Calculated properties

1. Ca2PdCuP2 (P-6m2): DFT-PBEsol density of states within about 0.2 eV of the Fermi energy 0.230 states/eV per atom, Hill shear modulus 40.80 GPa, isotropic Young's modulus in the Voigt–Reuss–Hill (VRH) scheme 105.5 GPa, C11 178.9 GPa, C12 102.5 GPa, C13 37.79 GPa
2. YRhAuIn (Pmmm): hybrid DFT (HSE06) density of states within about 0.2 eV of the Fermi energy 0.368 states/eV per atom, Fermi velocity averaged over the Fermi surface 7.368 10⁵ m/s
3. LaAu4In (F-43m), on the lattice of LaCu4In: DFT-PBEsol density of states within about 0.2 eV of the Fermi energy 0.270 states/eV per atom
4. Co2Zn2Ge (P-3m1), -2.4% uniaxial strain along [11-20]: hybrid DFT (HSE06) density of states within about 0.2 eV of the Fermi energy 0.381 states/eV per atom, elastic strain energy 4.322 meV atom⁻¹, stress along the uniaxial loading direction (positive for tension) -3.986 GPa
5. CaAuGa6 (P4/mmm): DFT-PBEsol density of states within about 0.2 eV of the Fermi energy 0.265 states/eV per atom
6. TiV2Cr (P4/mmm): DFT (r2SCAN) density of states within about 0.2 eV of the Fermi energy 1.490 states/eV per atom, Fermi velocity averaged over the Fermi surface 2.931 10⁵ m/s
7. Ni4SiAs3 (P-6m2): SCAN+rVV10 density of states within about 0.2 eV of the Fermi energy 0.413 states/eV per atom
8. AgTlSe2 (R-3m), +2.4% biaxial strain in the (11-20) plane, other dimensions held: mBEEF density of states within about 0.2 eV of the Fermi energy 0.504 states/eV per atom, Fermi velocity averaged over the Fermi surface 4.015 10⁵ m/s, elastic strain energy 5.679 meV atom⁻¹, avg. in-plane stress (+ = tension) 1.421 GPa
9. Zr2WGe2Si4 (C222), on the lattice of Ta2WGe2Si4: DFT (r2SCAN) density of states within about 0.2 eV of the Fermi energy 0.213 states/eV per atom
10. Y2SbTe (P4/mmm), on the lattice of In2SbTe: LDA+SOC density of states within about 0.2 eV of the Fermi energy 0.393 states/eV per atom, Fermi velocity averaged over the Fermi surface 6.932 10⁵ m/s
11. NiAs-type SnCu (P63/mmc), +2% biaxial strain in the (0001) plane, other dimensions held: hybrid DFT (HSE06) density of states within about 0.2 eV of the Fermi energy 0.275 states/eV per atom, Fermi velocity averaged over the Fermi surface 13.24 10⁵ m/s, elastic strain energy 9.223 meV atom⁻¹, avg. in-plane stress (+ = tension) 3.653 GPa
12. LaPdAs (P6_3/mmc): DFT-PBEsol density of states within about 0.2 eV of the Fermi energy 0.437 states/eV per atom